{"formula": "a-Al2O3 functionalized with OH at 7.2 groups/nm²", "case": "surface Al atom (bonded to 5 O, and to O of the adsorbate; 1.9 Å below the adsorbate-free surface's top heavy atom) beside intact adsorbed tBuOH, adsorbed at a surface density of 0.90 × 10¹⁴ per cm²", "xc": "r2SCAN on r2SCAN+rVV10 geometries", "remark": "one small patch, and a learned potential made the glass; the surface is metastable, as it has a lower form", "Bader atomic charge q(Al) in the electronic ground state [e]": 2.53, "Bader charge of Al with the core hole (hole charge included) [e]": 2.97}
{"formula": "clean (10-10) surface of AlN", "case": "surface Al atom (bonded to 3 N, and to N of the adsorbate; level with the adsorbate-free surface's top heavy atom) beside intact adsorbed HNMe2, adsorbed at a surface density of 1.08 × 10¹⁴ per cm²", "xc": "r2SCAN on r2SCAN+rVV10 geometries", "Bader atomic charge q(Al) in the electronic ground state [e]": 2.39, "Bader charge of Al with the core hole (hole charge included) [e]": 2.68}